Q: What does r2SCAN meta-GGA give for a (001) slab of orthorhombic perovskite YScO3 (10.8-Å-thick slab)?
A: The surface energy per unit area is 1.6 J m-2.

Q: What does DFT-LDA give for a (100) slab of Ir3Zn7 (C2/m, #12) (13.3-Å-thick slab) (remark: doubtful: it includes the strain energy of another functional's geometry)?
A: The surface energy per unit area is 2.7 J m-2.